Calculated properties

BH2F adsorbed on Rh(111)
functional: rev-vdW-DF2
remark: some starts fell apart, so it may be short-lived
B-H bond length of the adsorbed species: 1.20 Å
B-F bond length of the adsorbed species: 1.33 Å